* otherwise clean GaAs(001)-β2(2×4), reaction Al(CH3)2* → AlCH3* + CH3(g) (desorption of a radical) at a surface As atom at the trench's edge, 2.55 nm² cell: r²SCAN+rVV10 (remark: the surface rearranged as it relaxed) length of the Al-C bond before it breaks 1.95 Å